With r2SCAN+rVV10, we obtain for Fm3̄m Pt (111) deposited on R3̄m KPrTe₂ (101̄4) (remark: this method failed a lab check: work of separation) a work of separation (WoS) of 1.70 J/m^2.
Calculations on P4/mmm TiAl (110) deposited on P4₂/mnm GeO₂ (100) with r2SCAN+rVV10 (remark: this method failed a lab check: work of separation) yield a work of separation (WoS) of 3.76 J/m^2.
With r2SCAN+rVV10, we obtain for Fm3̄m NaCl (110) deposited on I4̄2d AgGaS₂ (101) a work of separation (WoS) of 0.387 J/m^2, a minimum atom–atom distance between film and substrate of 2.64 Å and an interfacial dipole of -0.680 eV.
With r2SCAN+rVV10, we obtain for Fm-3m LiF(100) on Cmcm AgCuS(010) a work of separation (WoS) of 0.218 J/m^2, a minimum atom–atom distance between film and substrate of 2.58 Å and an interfacial dipole of 0.0220 eV.
Calculations on R-3m PtCoO2(0001) on I4/mcm CuAl2(211), fit 3 with r2SCAN+rVV10 yield a work of separation (WoS) of 5.91 J/m^2, a minimum atom–atom distance between film and substrate of 2.37 Å and a CPD of 1.15 eV.
With r2SCAN+rVV10, we obtain for R3̄c AlF₃ (011̄2) deposited on Pca2₁ ZrO₂ (110) a work of separation (WoS) of 1.13 J/m^2, a minimum atom–atom distance between film and substrate of 1.77 Å and an interfacial dipole of 1.99 eV.
Calculations on Im3̄m W (100) deposited on Fm3̄m SrO (100) with r2SCAN+rVV10 (remark: this method failed a lab check: work of separation) yield a work of separation (WoS) of 1.47 J/m^2.
Calculations on P6₃/mmc Ru (101̄0) deposited on Pm3̄m SrZrO₃ (100) with r2SCAN+rVV10 (remark: this method failed a lab check: work of separation) yield a work of separation (WoS) of 2.19 J/m^2.
With r2SCAN+rVV10, we obtain for Fm3̄m NaCl (100) deposited on Pm3̄m Mg₃NF₃ (100) a work of separation (WoS) of 0.418 J/m^2, a minimum atom–atom distance between film and substrate of 2.38 Å and an interfacial dipole of 0.603 eV.
With r2SCAN+rVV10, we obtain for Fm3̄m NbN (100) deposited on Fm3̄m YP (100) a work of separation (WoS) of 1.35 J/m^2, a minimum atom–atom distance between film and substrate of 2.44 Å and a CPD of -0.979 eV.
With r2SCAN+rVV10, we obtain for Fm3̄m Ir (100) deposited on Pm3̄m YAg (100) a work of separation (WoS) of 4.92 J/m^2, a minimum atom–atom distance between film and substrate of 2.53 Å and a CPD of 2.37 eV.
With r2SCAN+rVV10, we obtain for Fm-3m Ag(110) on P63mc BeO(10-10) (remark: this method failed a lab check: work of separation) a work of separation (WoS) of 0.653 J/m^2.
Calculations on Cmcm NbB (010) deposited on Fm3̄m MgO (100) with r2SCAN+rVV10 (remark: this method failed a lab check: work of separation) yield a work of separation (WoS) of 1.03 J/m^2.
With r2SCAN+rVV10, we obtain for Fm3̄m TiN (100) deposited on Fm3̄m NaI (100) (remark: this method failed a lab check: work of separation) a work of separation (WoS) of 0.353 J/m^2.
Calculations on Pnma Sb₂Se₃ (100) deposited on Fm3̄m MgSe (100) with r2SCAN+rVV10 yield a work of separation (WoS) of 0.357 J/m^2, a minimum atom–atom distance between film and substrate of 2.73 Å and an interfacial dipole of -0.00573 eV.
Calculations on Fm3̄m TiN (100) deposited on P4₂/mnm TiO₂ (100) with r2SCAN+rVV10 (remark: this method failed a lab check: work of separation) yield a work of separation (WoS) of 1.56 J/m^2.
With r2SCAN+rVV10, we obtain for Fm3̄m Pt (111) deposited on Pmmn Cu₃Sn (100) a work of separation (WoS) of 3.83 J/m^2, a minimum atom–atom distance between film and substrate of 2.63 Å and a CPD of 1.12 eV.
Calculations on Fm-3m SrF2(111) on P21 HfZrO4(001) [ferroelectric hafnia (100)] with r2SCAN+rVV10 yield a work of separation (WoS) of 1.31 J/m^2, a minimum atom–atom distance between film and substrate of 2.16 Å and an interfacial dipole of -1.92 eV.
Calculations on Fm-3m KBr(100) on Pbam Ca2SnO4(101), fit 2 with r2SCAN+rVV10 yield a work of separation (WoS) of 0.449 J/m^2, a minimum atom–atom distance between film and substrate of 2.55 Å and an interfacial dipole of -0.225 eV.
Calculations on Fm-3m Li3Sb(100) on Immm Rb2PtS2(001) with r2SCAN+rVV10 yield a work of separation (WoS) of 0.860 J/m^2, a minimum atom–atom distance between film and substrate of 2.52 Å and an interfacial dipole of 2.29 eV.
Calculations on Fm-3m BaF2(110) on Pmc21 ScAlN2(110) [wurtzite (10-10)] with r2SCAN+rVV10 yield a work of separation (WoS) of 1.15 J/m^2, a minimum atom–atom distance between film and substrate of 1.80 Å and an interfacial dipole of -1.18 eV.
Calculations on F4̄3m CuCl (100) deposited on Pna2₁ CdP₂ (100) with r2SCAN+rVV10 yield a work of separation (WoS) of 0.810 J/m^2, a minimum atom–atom distance between film and substrate of 2.19 Å and an interfacial dipole of 1.53 eV.
Calculations on F4̄3m GaAs (111)B deposited on R3m InSe (0001) with r2SCAN+rVV10 yield a work of separation (WoS) of 0.342 J/m^2, a minimum atom–atom distance between film and substrate of 2.53 Å and an interfacial dipole of 0.555 eV.
Calculations on P3̄m1 MgCl₂ (0001) deposited on P6₃/mmc GaS (0001), lattice match 2 with r2SCAN+rVV10 yield a work of separation (WoS) of 0.184 J/m^2, a minimum atom–atom distance between film and substrate of 3.51 Å and an interfacial dipole of -0.0142 eV.